Calculated properties

[r²SCAN+rVV10] cubic ZrO2 (111) slab model (space group P-43m, 5 cation layers, no substrate), with 4 H2O taken up on each face per 45 Å² cell (remark: not checked against measurements; the film left that phase as it relaxed, and what it became depends on the search; some molecules are loosely bound and turn easily; sensitive to the arrangement of H): mean bond length of OH with 2 nearest-neighbour cations at the face of higher vacuum energy = 2.16 Å, mean Bader charge on OH coordinated to 2 cations on the higher-vacuum-level side = -0.70 e, mean Bader charge of H2O bound to no cations (at the face with the higher vacuum level) = 0.00 e, mean bond distance of H2O attached to 1 cation on the side with the higher vacuum level = 2.38 Å, average Bader charge q(H2O) at sites with 1 nearest-neighbour cation on the face of higher vacuum level = 0.01 e
[r²SCAN+rVV10] isolated slab with 5 metal-atom layers built from bulk P42/nmc Hf0.5Zr0.5O2 in the (101) orientation, indexed on a 3.6 × 3.6 × 5.2 Å cell, Hf and Zr in alternate planes, with 3 H2O taken up on each face per 45 Å² cell (remark: not checked against measurements; it may have no barrier to the lower form; sensitive to the arrangement of H; only metastable): mean bond length of OH with 2 nearest-neighbour cations at the face of higher vacuum energy = 2.22 Å, mean Bader charge on OH coordinated to 2 cations on the higher-vacuum-level side = -0.71 e, mean bond length of OH with 3 nearest-neighbour cations at the face of higher vacuum energy = 2.33 Å, mean Bader charge on OH coordinated to 3 cations on the higher-vacuum-level side = -0.71 e, mean bond distance of H2O attached to 1 cation on the side with the higher vacuum level = 2.34 Å, average Bader charge q(H2O) at sites with 1 nearest-neighbour cation on the face of higher vacuum level = 0.00 e
[r²SCAN+rVV10] vacuum-separated HfO2 (100) slab containing 6 cation planes and constructed from the antipolar orthorhombic structure (space group Pbca), indexed on a 10.0 × 5.2 × 5.0 Å cell, with 1 HCl taken up on each face per 26 Å² cell (remark: not checked against measurements): ⟨dM–OH⟩ for surface μ_2-OH = 2.08 Å, avg. OH Bader charge (at the surface, bound to 2 cations) = -0.66 e